Formula; Space group; Functional; Remark; Result
Mg2MoIr5B2; P4/mbm; r²SCAN; -; density of states at the Fermi level with spin-orbit coupling 0.23 per eV per atom
LuSnSbO6; P312; r²SCAN; -; "effective hole mass parallel to the ab plane 9.4 m_0; hole mass parallel to the c-axis 2.6 m_0"
NaAgTc₂O₈; P3̄m1; r²SCAN; -; effective hole mass parallel to the ab plane 6.0 m_0
Y₆SnAs₂Te₃; C2/m; r2SCAN+rVV10; -; "avg. Bader charge (Y) 1.72 e; avg. Bader charge (Sn) -1.99 e; avg. Bader charge (As) -1.99 e; avg. Bader charge (Te) -1.45 e"
Sr₂CaGe₂; P4/mbm; r²SCAN; -; "avg. Bader charge (Sr) 1.28 e; avg. Bader charge (Ca) 1.15 e; avg. Bader charge (Ge) -1.73 e"
EuAuIn; Pnma; r²SCAN; -; "logarithmic volume derivative of the magnetic moment 0.04; modulus of hydrostatic compression 62.6 GPa"
Mg12PdIn3; P4/mmm; r²SCAN; -; "reflectivity for light of wavelength 450 nm 80 %; reflectivity for light of wavelength 550 nm 81 %; reflectivity for light of wavelength 633 nm 85 %; reflectivity for light of wavelength 650 nm 85 %"
Mg₂Ni₃In₃; P6₃/mcm; r²SCAN; -; formation energy per atom -0.1 eV atom⁻¹
Cu₅As; Cmmm; r²SCAN; -; "Cu 3d electron count per atom (filled states) 9.8; occupied Cu 3d band center relative to the Fermi level -3.10 eV; As 4s electron count per atom (filled states) 1.8; occupied As 4s band center relative to the Fermi level -11.51 eV; As 4p electron count per atom (filled states) 4.1; occupied As 4p band center relative to the Fermi level -4.60 eV"
Sr₅Zn₄Al; P4/mmm; r²SCAN; -; DOS at the Fermi level 0.65 per eV per atom
Ba2PtF6; Cmce; r²SCAN; -; "energy above the convex hull 72 meV/atom; cohesive energy 4.88 eV atom⁻¹; ρ 5.85 g cm⁻³; formation enthalpy with spin-orbit coupling -3.208 eV atom⁻¹"
CoFeF₄; P2₁/c; r2SCAN+U; -; formation energy per atom -2.4 eV atom⁻¹
Ni₂Rh₅Pt; I4/mmm; r²SCAN; -; DOS at the Fermi level 0.97 per eV per atom
Sc₆Fe₂Rh; Immm; r²SCAN; -; "shortest Fe–Fe bond length 2.11 Å; shortest Sc–Fe distance 2.60 Å; shortest Sc–Rh distance 2.64 Å"
Ta₂VW₅; I4/mmm; r²SCAN; metallic, and in good metals electrons carry most of the heat; "B/G 2.69; compressional wave velocity 4.87 km s⁻¹; shear-wave speed c_s 2.43 km s⁻¹; v_m 2.72 km s⁻¹; Debye temp. 322 K; lower limit of lattice thermal conductivity 0.85 W m-1 K-1"
Na₂Mg₂US₆; C2/m; HSE; -; theoretical bandgap 2.3 eV
K2UZr2Se6; C2/m; r2SCAN+rVV10; -; DOS at the Fermi level 0.35 per eV per atom
Lu₃Pt; Pnma; r²SCAN; -; "avg. Bader charge (Lu) 1.00 e; avg. Bader charge (Pt) -2.99 e"
La₆Ru₂N; P2₁/c; r²SCAN; -; "partial DOS of La 5d states at E_F per eV and La atom 0.74; partial DOS of La 4f states at E_F per eV and La atom 0.069; partial DOS of Ru 4d states at E_F per eV and Ru atom 0.39; partial DOS of N 2p states at E_F per eV and N atom 0.092"
LiHfSnS₄; Imma; r²SCAN; -; "Hf 5d electron count per atom (filled states) 2.6; Sn 5s electron count per atom (filled states) 1.5; occupied Sn 5s band center relative to the Fermi level -6.75 eV; Sn 5p electron count per atom (filled states) 1.8; S 3p electron count per atom (filled states) 4.7; occupied S 3p band center relative to the Fermi level -3.54 eV"
NaMg4Pd5; P4/mmm; r²SCAN; -; "interband contribution to ε_2 at 0.5 eV 83; interband contribution to ε_2 at 0.75 eV 50; interband contribution to ε_2 at 1 eV 27; interband contribution to ε_2 at 1.25 eV 15; interband contribution to ε_2 at 1.5 eV 13; interband contribution to ε_2 at 2 eV 11"
Y₃ScO; Pm3̄m; r²SCAN; metallic, and in good metals electrons carry most of the heat; "Wiedemann–Franz electronic thermal conductivity at 300 K 9.4 W m-1 K-1; B/G 1.76; compressional wave velocity 4.99 km s⁻¹; shear-wave speed c_s 2.84 km s⁻¹; v_m 3.16 km s⁻¹; Debye temp. 328 K; lower limit of lattice thermal conductivity 0.72 W m-1 K-1"
Co₅(TeO₃)₄Cl₂; C2/c; r2SCAN+U+rVV10 shifted to the HSE06 gap; -; "long-wavelength index of refraction 2.05; high-frequency dielectric constant 4.22; refractive index n (λ = 589 nm) 2.11; long-wavelength refractive-index anisotropy 0.110; birefringence Δn at 589 nm 0.128; Abbe number V_d 24"
La₅YMg₂; I4/mmm; r²SCAN; -; "interband contribution to ε_2 at 0.5 eV 91; interband contribution to ε_2 at 0.75 eV 60; interband contribution to ε_2 at 1 eV 37; interband contribution to ε_2 at 1.25 eV 32; interband contribution to ε_2 at 1.5 eV 33; interband contribution to ε_2 at 2 eV 20"
KSrBe2(BO3)2F; P63/m; r²SCAN; -; "avg. Bader charge (K) 0.87 e; avg. Bader charge (Sr) 1.68 e; avg. Bader charge (Be) 1.77 e; avg. Bader charge (B) 2.41 e; avg. Bader charge (O) -1.67 e; avg. Bader charge (F) -0.92 e"
Zr₅Bi; P6̄2m; r²SCAN; -; "lightness in the CIE L*a*b* color space 81; CIELAB a* 2; b* 1; CIELAB chroma 2"
Pd₈Zn₂Se; P4/mmm; r²SCAN; -; B_0 158 GPa
NpPtGa5; P4/mmm; r²SCAN; -; ρλ along the worst axis 31.7 ×10⁻¹⁶ Ω m²
SrAlSi; P63/mmc; r²SCAN; -; "unscreened Drude plasma frequency ħω_p 3.77 eV; minimum unscreened plasma energy over polarizations 2.99 eV; lowest plasmon energy ħω_pl 12.65 eV; total solar absorptance of an opaque surface 59 %; visible light transmission (VLT) through a 10 nm film 42 %; hyperbolic bandwidth 0.08 eV"
TlPbCoCl₅; C2/c; r2SCAN+U+rVV10; -; CBM effective mass 26.00 m_0
ZrTi₂Ni₆; P1̄; r²SCAN; -; volume per atom 13 Å^3/atom
Ba₂CuO₂I; P2₁/m; r2SCAN+rVV10; -; "stiffness matrix element C11 45.1 GPa; stiffness matrix element C12 34.6 GPa; stiffness matrix element C13 19.4 GPa; stiffness matrix element C22 64.5 GPa; stiffness matrix element C23 19.8 GPa; stiffness matrix element C33 50.6 GPa"